Calculated properties

We ran r2SCAN meta-GGA on MnCo4 in R-3m and found that its formation energy from the elements is -0.08 eV/atom. We ran r2SCAN meta-GGA on rock salt potassium hydride and found that its formation energy from the elements is -0.29 eV/atom. Measurements on it find a formation enthalpy of -58 kJ/mol, or -0.301 eV/atom (cubic). When hexagonal Ni5Ge3 in P-62m, hexagonal is calculated with r2SCAN meta-GGA, the formation energy from the elements is -0.23 eV/atom. We ran r2SCAN+rVV10 on orthorhombic K2CdGeSe4 in Pca21, orthorhombic and found that its formation energy from the elements is -0.93 eV/atom. We ran r2SCAN meta-GGA on orthorhombic Ta3B8 in Fmmm, orthorhombic and found that its formation energy from the elements is -0.62 eV/atom. We ran r2SCAN meta-GGA on Fe3AlTe2 in P63/mmc and found that its formation energy from the elements is -0.11 eV/atom. We ran r2SCAN+U on monoclinic Na4NiRuO6 in C2, monoclinic and found that its formation energy from the elements is -1.54 eV/atom. When monoclinic Li2TiS3 in C2/c, monoclinic is calculated with r2SCAN meta-GGA, the formation energy from the elements is -1.55 eV/atom.